Computed values

1. LaTaN2O (space group P2_1/m), point defect C_N (4-fold site), site fraction 1/12: r2SCAN substitutional energy 4.11 eV
2. Al4C2SSe (space group I-4), Sb substituting for Se, 1 in 8: PBEsol substitutional energy 3.55 eV